Y₅C [P6₃/mmc, no. 194] by r²SCAN → formation energy -0.20 eV/atom
TiIrF₅ [P4/m, no. 83] by r2SCAN+U → density 4.42 g/cm³, energy above competing phases 107 meV/atom, states at Fermi level 0.08 per eV per atom
Li₂Ru₂Ge₂B [I4/mmm, no. 139] by r²SCAN → formation energy -0.17 eV/atom
PtSn₃O₅ [P3̄m1, no. 164] by r2SCAN+rVV10 → formation energy -1.41 eV/atom
YNiTiS₅ [P4/nmm, no. 129] by r2SCAN+rVV10 → magnetic moment 0.03 μB/atom
Cu2PSe4F [P-42m] by r2SCAN+rVV10 → volume 20.7 Å³/atom
BaZnTi₂N₄ [P4/nmm, no. 129] by r2SCAN+rVV10 → calculated band gap 0.65 eV
CoAg₆Sn [Pmmn, no. 59] by r²SCAN → volume 17.2 Å³/atom
double perovskite Ba₂ZnUO₆ by the RPA on the volume (on r2SCAN's orbitals) → volume by the RPA 14.84 Å³ per atom
MnFe3In4O12 [P63/mmc] by r2SCAN+U → gain of a spin spiral over the lowest collinear order 10.8 meV per magnetic atom, twist of the spin spiral 358 ° per nm, period of the spin spiral 10 Å, angle from collinear of the spiral's nearest spins that turn 61 °
CuIr₂O₅ [P2₁, no. 4] by r²SCAN → magnetic moment 0.12 μB/atom
CmCr₂Si₂C [P4/mmm, no. 123] by r²SCAN → largest atomic moment 6.58 μB, magnetisation 1.39 T, size of the spin polarisation at Fermi level 8 %, lead of parallel spins over the best other order 9 meV per magnetic atom
SrAuP [P63/mmc] by the RPA on a second structure type (on r2SCAN's orbitals) → relative energy of the half-Heusler form by the RPA 332 meV per atom, absolute RPA energy difference from the half-Heusler form 332 meV per atom
V₅O₆ [R3̄, no. 148] by r2SCAN+U → density 5.16 g/cm³, energy above competing phases 24 meV/atom
MnAl₂ [I4/mmm, no. 139], no spin by r²SCAN → density 4.66 g/cm³, cohesive energy 3.53 eV/atom, states at Fermi level 2.236 per eV per atom
MoCu₃ [P3, no. 143] by PET-MAD, harmonic, on a structure that the potential relaxed and DFT didn't → lowest optical phonon at Γ (negative if imaginary) by a learned potential 11 cm⁻¹, highest phonon at Γ without the LO shift by a learned potential 314 cm⁻¹, lowest phonon among the waves that double the cell (negative if imaginary) by a learned potential 5 cm⁻¹, most imaginary phonon (negative, or 0 if there is none) by a learned potential 0 cm⁻¹, top of the phonon spectrum by a learned potential 315 cm⁻¹, mean phonon frequency by a learned potential 163 cm⁻¹
Sc₃S₄ [Cmmm, no. 65] by r²SCAN → bulk modulus 78 GPa
Ca5MgFe4(CO2)2(CO3)12 [P-1] by r²SCAN → density 2.78 g/cm³, energy above competing phases 21 meV/atom, cohesive energy 5.80 eV/atom
CuHfSnO₅ [Cmc2₁, no. 36] by r2SCAN+rVV10 → largest atomic moment 0.60 μB, magnetisation 0.00 T, lead of parallel spins over the best other order -25 meV per magnetic atom
VWNi₂ [I4̄m2, no. 119] by r²SCAN → volume 12.7 Å³/atom
NaMn6O8(PO4) [I41/acd] by r2SCAN+U → bulk modulus 170 GPa
Cu₂₃BeAl₈ [Fm3̄m, no. 225] by r²SCAN → formation energy -0.18 eV/atom
SrV3In5 [P6/mmm] by r²SCAN → magnetic moment 0.15 μB/atom
AuIrO₄ [P2₁/c, no. 14] by r²SCAN → formation energy -0.42 eV/atom